First-principles data

With RPBE//rev-vdW-DF2, we obtain for the loss of one H atom from adsorbed CH₃C(CH₂)C(CH₂)(CH₃)O to the Ru(0001) surface, leaving CH₃C(CH)C(CH₂)(CH₃)O* and H* an activation energy (E_a) relative to the adsorbed reactant state of 0.44 eV.
Calculations on the loss of one O atom from adsorbed MoOF to the Mo(110) surface, leaving MoF* and O*, at a carbon precoverage of 8.9 atoms per nm² (slab area 1.12 × 10⁻¹⁴ cm² per cell) with r2SCAN+rVV10//rev-vdW-DF2 (remark: the same calculation in rev-vdW-DF2 missed its lab check on clean surfaces' barriers; the surface itself rearranges; the layer rearranges into a higher form than its reference, and a lower one may exist; an adsorbed state may be short-lived; the layer has a lower arrangement that the search missed; may include a further rebuilding of the surface) yield an activation energy (E_a) relative to the adsorbed reactant state of 0.29 eV.